CrFe3 (R-3m) | PET-OMat-S (machine-learned potential) (remark: not the ground state) | lowest ω_opt(Γ) (< 0 if imaginary): 100.4 cm^-1
CuPt-ordered Ga0.5Al0.5As, +1.2% biaxial strain in the (0001) plane | GFN1-xTB (tight binding) | total energy per atom referenced to zero strain: 2.419 meV atom⁻¹ | average of the two in-plane principal stresses (tension taken as positive): 1.400 GPa
HfSiC2 (#156) | MACE-MPA-0 (machine-learned potential) (remark: doubtful: it relaxed to a cell whose proportions differ from the given one's by over 8%) | bulk modulus K: 162 GPa
FeCoB2 (#11), +4.5% uniaxial strain along [001] | MACE-MPA-0 (machine-learned potential) | total energy per atom referenced to zero strain: 10.36 meV atom⁻¹ | uniaxial stress (tension positive): 9.111 GPa
ordered Ba0.5Sr0.5ZrO3 (#38), +1% uniaxial strain along [001] | GGA-PBEsol | longest Sr–neighbour distance in the first coordination sphere: 3.296 angstrom | average strain perpendicular to the loading direction: -0.262 %
cubic perovskite BiAlO3 (#221), at 2 GPa | PET-MAD-S 1.6 (machine-learned potential) | cell volume per atom: 10 Å3/atom
ordered CdSe0.5S0.5 (#31), +1.5% biaxial strain in the (001) plane | Stillinger-Weber (force field) | cell volume per atom: 27 Å3/atom
Mg3N (P6322) | r2SCAN+rVV10 | near-Fermi-level density of states (DOS, window half-width ≈ 0.2 eV): 0.395 states/eV per atom